{"compound": "Mo2 Ti2 V1 (001) surface", "space_group": "I4/mmm, #139", "system": "slab: large", "method": "the study of adsorption in BEEF-vdW (on RPBE's structures)", "σ_BEEF-vdW(ΔE_ads(H)) [eV]": 0.06}
{"compound": "Sr2Pd3P3", "space_group": "Immm", "system": "(116) surface", "method": "the study of adsorption in BEEF-vdW (on RPBE's structures)", "σ_BEEF-vdW(ΔE_ads(H)) [eV]": 0.08, "σ_BEEF-vdW(ΔE_ads(S)) [eV]": 0.12, "spread of the difference between the H* and S* binding energies across the BEEF-vdW ensemble [eV]": 0.09}
{"compound": "C1 P1 Ti2 (10-10) surface", "space_group": "P6_3/mmc, #194", "method": "the study of adsorption in BEEF-vdW (on RPBE's structures)", "σ_BEEF-vdW(ΔE_ads(H)) [eV]": 0.08, "BEEF-vdW ensemble standard deviation of the OH adsorption energy [eV]": 0.29, "BEEF-vdW ensemble spread of the difference between the H* and OH* binding energies [eV]": 0.33}
{"compound": "Ge1 Pt1 Sc1 (101) surface", "space_group": "Pnma, #62", "method": "the study of adsorption in BEEF-vdW (on RPBE's structures)", "σ_BEEF-vdW(ΔE_ads(H)) [eV]": 0.23, "BEEF-vdW ensemble standard deviation of the CH3 adsorption energy [eV]": 0.23, "BEEF-vdW ensemble spread of the difference between the H* and CH3* binding energies [eV]": 0.08}
{"compound": "Zr3Hg", "space_group": "Pm-3n", "system": "(211) surface", "method": "the study of adsorption in BEEF-vdW (on RPBE's structures)", "σ_BEEF-vdW(ΔE_ads(H)) [eV]": 0.08}
{"compound": "ScZrPb", "space_group": "P4/nmm", "system": "(001) surface", "method": "the study of adsorption in BEEF-vdW (on RPBE's structures)", "σ_BEEF-vdW(ΔE_ads(H)) [eV]": 0.10}
{"compound": "B2 Mo2 Ru1 (212) surface", "space_group": "P4/mnc, #128", "system": "slab: large", "method": "the study of adsorption in BEEF-vdW (on RPBE's structures)", "σ_BEEF-vdW(ΔE_ads(H)) [eV]": 0.06}
{"compound": "AlB2-type HfB2", "space_group": "P6/mmm", "system": "(10-11) surface", "method": "the study of adsorption in BEEF-vdW (on RPBE's structures)", "σ_BEEF-vdW(ΔE_ads(H)) [eV]": 0.07}